Simulation summary

[DFT (r2SCAN)] monoclinic AsBi2PSc4 [P2/m]: mean atomic volume = 23.1 Å³ per atom
[AM05] orthorhombic CrRu5 [Cmmm]: computed E_g = 0.00 eV
[DFT (r2SCAN)] rhombohedral GaIn4PSb4 [R3m]: enthalpy of formation = -0.23 eV atom⁻¹
[SCAN+rVV10] cubic MgNY3 [Pm-3m]: DOS near E_F (about ±0.2 eV) = 1.029 states/eV per atom
[HISS] anti-CdCl2-type CY2, +1.5% [11-20]/[1-100] shear strain: lowest q = 0 optical phonon frequency ν_opt (minus sign if imaginary) = 130.1 cm⁻¹
[DFT (PBEsol)] monoclinic Cd2MgSeTe3Zn [Cm]: mean atomic volume = 30.6 Å³ per atom
[DFT (PBEsol)] tetragonal SiTi2 [P4/nmm]: 300 K lattice-scattering resistivity in the basal plane = 38.12 μΩ·cm, e-ph resistivity at 300 K (I ∥ c) = 60.79 μΩ·cm, electron-phonon coupling constant λ = 0.488, electronic mean free path ℓ at 300 K = 3.457 nm
[DD-r²SCANH] Ca2SiGeO6 [Fm-3m], on the lattice of Sr2SiGeO6: computed E_g (direct) = 4.485 eV